## YbHCl (P4/nmm), (001) surface, ending in Cl over Yb
r²SCAN results
half the trace of the surface stress tensor (tensile positive): 1.3 N/m

## La2YMg6 intermetallic (P6/mmm, no. 191), (11-20) surface, 3 Mg termination above La2Y
r²SCAN results
half the trace of the surface stress tensor (tensile positive): 0.8 N/m

## VAuGa intermetallic (P4/nmm, no. 129), (100) surface, a half-occupied layer of VAuGa termination above VAuGa
r²SCAN results
half the trace of the surface stress tensor (tensile positive): 1.1 N/m

## AgSnO(AsO4) (C2/c), (110) surface, ending in O over AgOAs
r²SCAN results
half the trace of the surface stress tensor (tensile positive): 1.5 N/m